DFT results

Q: What does rigid-ion Morse (force field) give for a m-ZrO$_2$(010) slab (5.2 Å thick layer)?
A: The surface energy σ is 3.77 J/m2.
In the lab, ZrO2 (monoclinic, P21/c) shows a mean surface energy of 3.4 J/m² (surface enthalpy, anhydrous surface, averaged over facets, calorimetry on nanoparticles).

Task: estimate the r2SCAN result for a (110)-cut slab of CdSe (about 8 Å thick, with sulfur in place of the outermost selenium).
Answer: calculated minimum vertical band gap 0.748 eV

Task: estimate the LDA result for a (110) film of InSb (about 11 Å thick).
Answer: E$_{vac}$ − E$_{CBM}$ 4.19 eV

Q: What does PBEsol give for a sheet of Ta2Nb2SSe7 (Cm) (2 layers) (remark: doubtful)?
A: The work function φ is 4.88 eV.

Task: estimate the optB86b-vdW result for TaSSe (P63mc).
Answer: calculated band gap 0.00 eV
Experimentally, TaSSe (1T, P-3m1) has a band gap of 0 eV (a metal, no gap).

Task: estimate the PBEsol result for the (110) surface of NiAl4 (I4/m) (13.0 Å film).
Answer: calculated band gap 0.00 eV

Task: estimate the PBEsol result for F substituting for O (next to 4 Mg and 2 Zn) in MgZnO2 (P4/mmm) (1 in 16).
Answer: a-axis length 3.022 angstrom, unit-cell edge length c 4.300 angstrom, mean dopant-site bond length (CN = 6) 2.238 angstrom and atomic volume change ΔΩ/Ω$_0$ 2.722 %

Q: What does vdW-DF-cx give for a Ni$_3$Pt$_2$(001) slab (C2/m) (4.2 Å thick layer)?
A: The electronic DOS in a window of about ±0.2 eV centered on the Fermi energy is 1.877 states/eV per atom, the spin polarisation in the vicinity of the Fermi level is -72.99 % and the highest spin magnetic moment among all atomic sites is 0.945 Bohr magnetons.